Simulation summary

MgPPt5 [P4/mmm, tetragonal], Ag_Mg defect, 1 of 4 replaced by SOGGA => density of states within about 0.4 eV of the Fermi level 0.513 states/eV per atom
UReB3 [P63/mmc], Zr substituting for U, 1 in 12 by r²SCAN => density of states within about 0.4 eV of the Fermi level 0.621 states/eV per atom
LaPtSi2 [C2/c, monoclinic], Ga_Si defect (3-fold site), 1 of 16 replaced by GGA-PBEsol => density of states within about 0.4 eV of the Fermi level 0.382 states/eV per atom
Ge2IrNiSi2 [R-3m, rhombohedral], Al_Ge defect, 1 of 8 replaced by BLYP => density of states within about 0.4 eV of the Fermi level 0.309 states/eV per atom